Simulation summary

zincblende gallium phosphide [F-43m, No. 216], gallium monovacancy neighboring a nitrogen dopant on a phosphorus site, charge -2, spin 1/2, about C1 symmetry, nucleus: N with 3 Ga at 1.91 Å, part of the defect, 4.11 Å from the atom with the most spin
functional: HSE06
isotropic part of the nitrogen-14 hyperfine tensor: -0.16 MHz
dipolar hyperfine coupling T of ¹⁴N (A∥ = A$_{iso}$ + 2T): 0.13 MHz
¹⁴N quadrupole coupling constant e²qQ/h: -3.55 MHz
nuclear quadrupole coupling asymmetry η: 0.03
atomic spin population (Voronoi partitioning): 0.003 electrons
PAW-sphere p spin population of the atom: 0.001 electrons

amorphous ternary oxide containing gallium and zinc in a mole ratio of 1 to 5, Zn atom (bonded to 3 O and 1 H; to 4 O without the defect; 1.72 Å from the defect) at an O vacancy holding one H (charge +1; as H on metal; the missing O was bonded to 1 Ga and 3 Zn; nearest metals Ga at 1.7 Å, Zn at 2.0 Å, Zn at 2.3 Å, Zn at 2.4 Å and Zn at 3.4 Å)
functional: LAK on r²SCAN geometries
remark: such values missed their lab check; a learned potential made the glass
C_Q(⁶⁷Zn): -17.5 MHz